Calculated properties

r²SCAN+U predicts that FeGeSbO6 in P42nm has an electrons per atom (filled shells, Sb 5s) of 0.7, a band centre from the valence band top (filled shells, Sb 5s) of -8.61 eV, an electrons per atom (filled shells, Sb 5p) of 1.1, a band centre from the valence band top (filled shells, Sb 5p) of -5.16 eV, an electrons per atom (filled shells, O 2p) of 5.1 and a band centre from the valence band top (filled shells, O 2p) of -3.00 eV.
r²SCAN gives monoclinic Hf3CoGe3 in C2/m an electrons per atom (filled shells, Ge 4p) of 3.0 and a band centre from the Fermi level (filled shells, Ge 4p) of -3.80 eV.
r²SCAN+U+rVV10 gives triclinic Ni(NO3)2·4H2O in P-1 an electrons per atom (filled shells, O 2p) of 4.7 and a band centre from the valence band top (filled shells, O 2p) of -3.81 eV.
r²SCAN gives tetragonal Pd5Pt2Cu in I4/mmm an electrons per atom (filled shells, Pd 4d) of 9.3, a band centre from the Fermi level (filled shells, Pd 4d) of -2.67 eV, an electrons per atom (filled shells, Pt 5d) of 9.0, a band centre from the Fermi level (filled shells, Pt 5d) of -3.03 eV, an electrons per atom (filled shells, Cu 3d) of 9.8 and a band centre from the Fermi level (filled shells, Cu 3d) of -1.97 eV.
r²SCAN predicts that orthorhombic Sr2PdZn3 in Fmmm has an electrons per atom (filled shells, Pd 4d) of 9.7, a band centre from the Fermi level (filled shells, Pd 4d) of -2.81 eV, an electrons per atom (filled shells, Zn 3d) of 10 and a band centre from the Fermi level (filled shells, Zn 3d) of -7.41 eV.
r²SCAN gives tetragonal PrBi2O4Cl in P4/mmm an electrons per atom (filled shells, Pr 5d) of 1.1, a band centre from the valence band top (filled shells, Pr 5d) of -2.56 eV, an electrons per atom (filled shells, Bi 6s) of 1.7, a band centre from the valence band top (filled shells, Bi 6s) of -8.16 eV, an electrons per atom (filled shells, Bi 6p) of 1.4 and a band centre from the valence band top (filled shells, Bi 6p) of -3.16 eV.
r²SCAN gives monoclinic Ba3Pd4Zn7 in C2/m an electrons per atom (filled shells, Ba 5p) of 6.0, a band centre from the Fermi level (filled shells, Ba 5p) of -14.03 eV, an electrons per atom (filled shells, Pd 4d) of 9.6, a band centre from the Fermi level (filled shells, Pd 4d) of -3.11 eV, an electrons per atom (filled shells, Zn 3d) of 10 and a band centre from the Fermi level (filled shells, Zn 3d) of -7.50 eV.
r²SCAN gives cubic Ag3Sb4F24 in I-43d an electrons per atom (filled shells, Ag 4d) of 9.6, a band centre from the Fermi level (filled shells, Ag 4d) of -1.14 eV, an electrons per atom (filled shells, Sb 5s) of 0.6, a band centre from the Fermi level (filled shells, Sb 5s) of -9.03 eV, an electrons per atom (filled shells, Sb 5p) of 0.8 and a band centre from the Fermi level (filled shells, Sb 5p) of -5.79 eV.